First-principles data

Within transition-state theory on optB88-vdW//r2SCAN+rVV10 (no better than guessing on published processes), the initial uptake of bis(cyclopentadienyl)dimethylhafnium with no inhibitor on bare Cu(111) vs. a-SiO2 (4.1 OH/nm²) (precursor pressure at the surface 10 Pa) (remark: r2SCAN+rVV10 missed its lab check on sticking probabilities; first steps on ideal surfaces, not a film's selectivity; one patch of a glass that a learned potential made; the limits are for a further step that takes 1 s or no time; the slab has a lower form; this approach missed its lab check on selectivity; uptake on Cu(111) may be too high) is found to have a lower limit of log10 of the uptake rate on Cu(111) over that on SiO2 (150 °C) of -11.8, a lower limit of log10 of the uptake rate on Cu(111) over that on SiO2 (250 °C) of -10.9, a lower limit of log10 of the uptake rate on Cu(111) over that on SiO2 (350 °C) of -10.1, a upper limit of log10 of the uptake rate on Cu(111) over that on SiO2 (150 °C) of -6.1, a upper limit of log10 of the uptake rate on Cu(111) over that on SiO2 (250 °C) of -6.1 and a upper limit of log10 of the uptake rate on Cu(111) over that on SiO2 (350 °C) of -6.0.